threefold-coordinated oxygen vacancy adjacent to Si in 4 nm HfO2 on 3 nm SiO2 was studied in HSE06 hybrid DFT, where its binding energy equals 0.987 eV.
Within PySCF (PBE0-D3 in an embedded cluster), PH3 bound to the Zn atom in the +1% strained MgO(001) surface is found to have a binding energy of 0.260 eV.
the NaF(001) surface with adsorbed N2 was studied in CCSD(T) embedded in MP2 and periodic PBE-D3, where its binding energy equals 0.0801 eV.